crystal  space group  case  method  remark  surface energy [J/m2]
Na6Ge2S7  No. 15  (1 0 -2) slab  r2SCAN  perhaps lowered by a distortion  0.34
B19 WIr  Pmma  (001) surface  r2SCAN  -  2.69
FeMn7  No. 225  (1 1 0) slab  r2SCAN  -  1.86
Cu2Mg  No. 194  (11-22) slab  r2SCAN  -  1.41
InPd7As2  No. 139  (0 0 1) slab  r²SCAN+rVV10  -  1.23
GaAuZnS3  No. 1  (0 1 1) slab  r²SCAN+rVV10  perhaps lowered by a distortion  0.55
ZnPo  F-43m  (100) surface  r2SCAN  -  0.32
Cu4Y5La  No. 83  (0 0 1) slab  r2SCAN  -  1.05